Q: What does PBEsol give for Sr4In2Au6Sn3Ge5 [Fmm2]?
A: The D(E) averaged from about 0.4 eV below to about 0.4 eV above EF is 0.289 states/eV per atom.

Task: estimate the r2SCAN result for Y3Sc3RhPbSi [P-6] (-2.4% biaxial strain in the (0001) plane) (remark: doubtful: the average over energy may be far from the value at the Fermi level itself, and can even change the other way).
Answer: D(E) averaged from about 0.2 eV below to about 0.2 eV above EF 0.973 states/eV per atom

Q: What does PET-OMat-S (machine-learned potential) give for Ni₂CuAl [Pmmn, #59]?
A: The G_Hill is 53.51 GPa, the VRH-averaged elastic modulus E is 145.1 GPa, the Voigt-Reuss-Hill Poisson ratio ν_VRH is 0.355, the aggregate compressional wave velocity VP is 5.650 km/s, the polycrystalline transverse sound velocity is 2.677 km/s and the elastic Debye temperature θD is 396.6 K.

Q: What does PET-OMat-S (machine-learned potential) give for Rh₇Al [Fm-3m, #225]?
A: The E_f is -0.27 eV/atom.